pristine Al(111), surface Al atom (bonded to 9 Al, and to Si of the adsorbate; 0.2 Å above the adsorbate-free surface's top heavy atom) beside the adsorbed product of the step SiH3(NiPr2) → SiH3* + NiPr2*, adsorbate coverage of 0.91 per nm² by r2SCAN+rVV10 (remark: the product may have lower forms) => shortest bond length Al-Al 2.84 Å, longest bond length Al-Al 2.98 Å, bond length Al-Si (to the adsorbate) 2.49 Å